First-principles data

Within LAK on r²SCAN geometries, SnO2 (P42/mnm) with Se on 2.08% of the O sites (1.1×10²¹ cm⁻³) (periodic array of neutral dopants, at the undoped r2SCAN lattice, site symmetry m, no spin-orbit coupling) (remark: not checked against measurements; another form is close in energy, and other methods may prefer it) is found to have a ΔEV on doping (host-core aligned) of -0.085 eV, a spectral weight PKm(k) of the valence band edge state of 84 %, a Se-projected weight of the valence-band edge of 1.8 %, a ΔEC on doping (host-core aligned) of 0.121 eV, a conduction-band-edge spectral weight after doping of 96 % and a Se character at the bottom of the conduction band of 1.9 %. Within r²SCAN with HSE06 band edges, an arsenic-for-aluminum substitution in Al7 Ga1 N8 (space group Cm) (atomically ordered alloy, substitution at the 2a Wyckoff site, 4 neighbouring N atoms, average site–N distance 1.90 Å, atoms exchanged with the pure elements) (remark: not checked against measurements) is found to have a midgap formation energy of 5.57 eV and a favoured charge state with the Fermi energy at the middle of the band gap of 2 e. the chlorine–technetium neutral-atom pair in isolation (lowest electronic state found, classical scattering, repulsive part of the potential, Tc projectile on a stationary Cl target, lab-frame energy) was studied in scalar-relativistic r²SCAN (remark: not checked against measurements), where its elastic stopping cross section at 376 eV equals 561 eV Å², its elastic stopping cross section at 1129 eV equals 1050 eV Å², its elastic stopping cross section at 3762 eV equals 1800 eV Å² and its elastic stopping cross section at 11286 eV equals 2620 eV Å². the gas-phase reaction Ge(OiPr)2 → Ge(OH)(OiPr) + propene was studied in transition-state theory on ωB97M(2)//PBE0-D3(BJ) (remark: not checked against measurements), where its log10 k∞ (s⁻¹) at 200 °C equals -14.7, its log10 k∞ (s⁻¹) at 300 °C equals -9.7 and its log10 k∞ (s⁻¹) at 400 °C equals -6.2.